Computed values

* Gd2S3-type Sc2O3 (Pnma): rigid-ion Morse (force field) energy relative to the Pbca phase 234.4 meV/atom